Computed values

amorphous-phase InGaZnO<sub>4</sub>, Ga atom (bonded to 4 O; 3.69 Å from the defect) at interstitial H (charge -1; as H on metal; nearest metals Zn at 1.7 Å, Zn at 1.7 Å, Zn at 2.6 Å, Zn at 2.8 Å and Zn at 3.3 Å) by r2SCAN (remark: such values missed their lab check; a learned potential made the glass; usually not the lowest form at this charge; includes a lasting rearrangement of the glass) → quadrupole coupling C_Q of ⁷¹Ga -18.4 MHz, field-gradient asymmetry η 0.66